We ran r2SCAN on monoclinic HfO2 (P21/c) alloyed with La and Nb at 12.5% and 12.5% of the metal sites, respectively (relaxed lattice parameters and positions (zero stress), one Hf24La4Nb4O64 SQS, no configurational averaging) (remark: not checked against measurements) and found that its ⟨ε∞⟩ is 4.73. We ran HSE06 on ZrO2 in the tetragonal P42/nmc structure with Gd replacing 12.5% of the cations, charge-balanced by vacancies on 3.12% of the O sites (relaxed lattice parameters and positions (zero stress), one Zr28Gd4O62 SQS, no configurational averaging) (remark: not checked against measurements; the tetragonal cell is distorted, and is tetragonal only on average; the cell is held, and may deform if free) and found that its ⟨ε∞⟩ is 4.61. We ran r2SCAN on monoclinic (P21/c) Hf0.5Zr0.5O2 with Ti on 9.38% of the cation sites (stress-free, one quasi-random Zr15Hf14Ti3O64 cell) (remark: not checked against measurements) and found that its ⟨ε∞⟩ is 4.87. We ran HSE06 on polar orthorhombic (Pca21) Hf0.5Zr0.5O2 with La on 6.25% of the cation sites, Al on 6.25% of the cation sites and compensating vacancies on 3.12% of the O sites (stress-free, one quasi-random Hf14Zr14La2Al2O62 cell) (remark: not checked against measurements; the polar phase is strongly distorted) and found that its ⟨ε∞⟩ is 4.40.